Crystal, Space group, Case, Method, Remark, Surface energy [J/m²]
tetragonal MgHfZrPd (110) surface, "P4mm, tetragonal", 6.9 Å film, r2SCAN+SOC, doubtful: it includes the strain energy of another functional's geometry, 1.67
orthorhombic PtTe5 (100) surface, "Cmmm, orthorhombic", 8.2 Å film, HSE12, doubtful: it includes the strain energy of another functional's geometry, 0.61
orthorhombic TaNbWSi6 (110) surface, "Fmm2, orthorhombic", 8.0 Å film, HSE06, doubtful: it includes the strain energy of another functional's geometry, 2.51
orthorhombic YRuSn2 (001) surface, "Cmcm, orthorhombic", 7.4 Å film, PBEsol, -, 1.32
orthorhombic TiRu6Si5 (010) surface, "Cmmm, orthorhombic", 6.2 Å film, HSE06, doubtful: it includes the strain energy of another functional's geometry, 2.00
tetragonal HfNi8 (100) surface, "I4/mmm, tetragonal", 7.6 Å film, HSE06, doubtful: it includes the strain energy of another functional's geometry, 1.75
Cu2CdGeS3Se, Cm, "(010) surface, 3.9 Å film", LDA, doubtful: it includes the strain energy of another functional's geometry, 0.65
orthorhombic Sc2Ru3Al (100) surface, "Cmmm, orthorhombic", 8.7 Å film, r2SCAN, -, 2.14
trigonal SrMgCu2Zn2 (11-20) surface, "P-3m1, trigonal", 4.3 Å film, SevenNet-0 (machine-learned potential), -, 0.71
trigonal ordered In0.5Ga0.5P0.5Sb0.5 (11-20) surface, "P3m1, trigonal", 4.2 Å film, r2SCAN, doubtful: it includes the strain energy of another functional's geometry, 0.27
rhombohedral ordered Cd0.8Zn0.2Se (11-20) surface, "R3m, rhombohedral", 4.2 Å film, optPBE-vdW, doubtful: it includes the strain energy of another functional's geometry, 0.34
monoclinic VMo2 (001) surface, "C2/m, monoclinic", 8.7 Å film, r2SCAN+rVV10, -, 3.28
orthorhombic Sc3Pt2Al (100) surface, "Immm, orthorhombic", 5.3 Å film, vdW-DF3-opt1, doubtful: it includes the strain energy of another functional's geometry, 1.64
tetragonal ordered Mg2.5Zn0.5Cu2 (110) surface, "P4/mmm, tetragonal", 8.8 Å film, MACE-MPA-0 (machine-learned potential), -, 0.84
tetragonal KAuC2 (110) surface, "P4/mmm, tetragonal", 14.9 Å film, PET-OMAD-S (machine-learned potential), -, 0.13
TaRh2, I41/amd, "(001) surface, 12.0 Å film", PET-OMat-S (machine-learned potential), -, 2.64